{"formula": "reaction of Ru(NH₂)F₄ with NH₃ to form Ru(NH₂)₂F₃ and HF in the gas phase", "xc": "ωB97X-D3(BJ)", "r_Ru–N (new bond in product 1) [angstrom]": 1.80, "MBO(Ru–N) for the new bond in the first product": 1.31, "Hirshfeld atomic charge of ruthenium in product 1 [e]": 0.81, "length of the newly formed H–F bond in the second product [angstrom]": 0.93, "H–F Mayer bond order in the second product (new bond)": 0.97}